| formula | case | theory | remark | solution energy (taking up rock-salt SrO and giving off rutile TiO2) [eV per Sr] |
|---|---|---|---|---|
| 6-cation-layer rutile (P42/mnm) TiO$_{2}$(110) slab in vacuum | bare 2×1 supercell of 38 Å² with 1 Sr substituting for Ti and 1 O vacancy, dopants in cation layer 2 from the surface | one-shot HSE06 on r²SCAN+rVV10 orbitals and geometries | not checked against measurements | 0.581 |